## WGe2 [I4/mmm]
PBE results
lowest zone-centre optic mode frequency (negative when imaginary): 164.2 cm^-1

## SrCuN [P63/mmc]
r2SCAN results
lowest zone-centre optic mode frequency (negative when imaginary): 101.4 cm^-1

## rock-salt zirconium nitride [Fm3̄m, no. 225], +3% (001) biaxial strain
PBEsol results
lowest zone-centre optic mode frequency (negative when imaginary): 419.9 cm^-1

## rhombohedral bismuth arsenide (BiAs) [R3m, no. 160]
BLYP results
remark: doubtful: it relaxed to a cell whose proportions differ from the given one's by over 8%
lowest zone-centre optic mode frequency (negative when imaginary): 135.3 cm^-1

## monoclinic CdGaS₂Cl [P2/m, no. 10]
LDA results
lowest zone-centre optic mode frequency (negative when imaginary): 31.62 cm^-1

## paraelectric lithium tantalate
PBEsol results
lowest zone-centre optic mode frequency (negative when imaginary): -163.3 cm^-1

## monoclinic ordered TiSi₀.₅Ge₀.₅ [C2/m, no. 12], +1% (001) biaxial strain
PBEsol results
lowest zone-centre optic mode frequency (negative when imaginary): 34.07 cm^-1

## Cu2MgHfSe4 [P-3m1]
MACE-MPA-0 (machine-learned potential) results
lowest zone-centre optic mode frequency (negative when imaginary): 12.10 cm^-1

## WSeTe, 2D slab, uniaxial ε = +1.5% along the shortest lattice translation
CHGNet 0.3.0 (machine-learned potential) results
lowest zone-centre optic mode frequency (negative when imaginary): 95.18 cm^-1

## trigonal Pb₃SSe₂ [P3̄m1, no. 164]
LDA results
lowest zone-centre optic mode frequency (negative when imaginary): 40.33 cm^-1

## rhombohedral BiGaO₃ [R3̄c, no. 167], cell parameters taken from InGaO₃
SevenNet-0 (machine-learned potential) results
lowest zone-centre optic mode frequency (negative when imaginary): -157.1 cm^-1

## α-germanium telluride [R3m, no. 160], -2.4% (101̄0) biaxial strain
PBEsol results
lowest zone-centre optic mode frequency (negative when imaginary): 86.72 cm^-1

## monoclinic ScGa₂AlO₆ [Cm, no. 8]
MACE-MPA-0 (machine-learned potential) results
lowest zone-centre optic mode frequency (negative when imaginary): 91.85 cm^-1

## LiIn2Sn [Fm-3m]
BLYP results
lowest zone-centre optic mode frequency (negative when imaginary): -27.24 cm^-1

## trigonal Zn₆SeS₂Te₃ [P31m, no. 157], +1.6% (0001) biaxial strain
Stillinger-Weber (force field) results
lowest zone-centre optic mode frequency (negative when imaginary): 80.74 cm^-1

## tetragonal ordered Ge₀.₅Si₂.₅N₄ [I4̄, no. 82]
GFN1-xTB (tight binding) results
lowest zone-centre optic mode frequency (negative when imaginary): 187.2 cm^-1

## tetragonal SrTi₂HfO₆ [P4/mmm, no. 123]
PBEsol results
lowest zone-centre optic mode frequency (negative when imaginary): -139.7 cm^-1

## InGa3O6 [R3]
PET-OMAD-S (machine-learned potential) results
lowest zone-centre optic mode frequency (negative when imaginary): 137.2 cm^-1

## orthorhombic Mn₅NiSnGe [Amm2, no. 38]
MACE-MPA-0 (machine-learned potential) results
lowest zone-centre optic mode frequency (negative when imaginary): 67.97 cm^-1

## trigonal ordered Hg₀.₅Zn₀.₅S [P3m1, no. 156]
Stillinger-Weber (force field) results
lowest zone-centre optic mode frequency (negative when imaginary): 74.46 cm^-1

## CaSc2Sn2 [P4mm]
PET-OMAD-S (machine-learned potential) results
lowest zone-centre optic mode frequency (negative when imaginary): 78.40 cm^-1

## trigonal barium antimonate (BaSb₂O₆) [P3̄1m, no. 162], +2.4% (0001) biaxial strain
PW91 results
lowest zone-centre optic mode frequency (negative when imaginary): 86.92 cm^-1

## orthorhombic VWGe₄ [Pmc2₁, no. 26]
PET-OMat-S (machine-learned potential) results
lowest zone-centre optic mode frequency (negative when imaginary): 92.01 cm^-1

## Zn₂NBr, 2D slab, biaxial strain ε∥ = -2%
LDA results
lowest zone-centre optic mode frequency (negative when imaginary): 71.36 cm^-1

## wurtzite boron phosphide, -0.5% (0001) biaxial strain
PET-OMat-S (machine-learned potential) results
lowest zone-centre optic mode frequency (negative when imaginary): 213.5 cm^-1

## CaPd2As2 [I4/mmm], -4.5% biaxial strain in the (001) plane
r2SCAN results
lowest zone-centre optic mode frequency (negative when imaginary): 48.59 cm^-1

## Cu2ZnTiS4 [I-4]
PBE results
lowest zone-centre optic mode frequency (negative when imaginary): 75.08 cm^-1

## monoclinic Ni₃Al₄ [Cm, no. 8]
MACE-MPA-0 (machine-learned potential) results
lowest zone-centre optic mode frequency (negative when imaginary): 104.5 cm^-1

## trigonal Rb₂PtC₂ [P3̄m1, no. 164]
PBEsol results
lowest zone-centre optic mode frequency (negative when imaginary): 36.79 cm^-1

## orthorhombic ordered Mg₀.₂₅Zn₀.₇₅O [Amm2, no. 38]
PBEsol results
lowest zone-centre optic mode frequency (negative when imaginary): 86.99 cm^-1

## tetragonal K₂Ge₂Cl₃Br₃ [P4̄m2, no. 115]
PET-OMAD-S (machine-learned potential) results
lowest zone-centre optic mode frequency (negative when imaginary): -118.2 cm^-1

## orthorhombic Sr₂HfPbO₆ [Amm2, no. 38]
MACE-MPA-0 (machine-learned potential) results
lowest zone-centre optic mode frequency (negative when imaginary): 30.40 cm^-1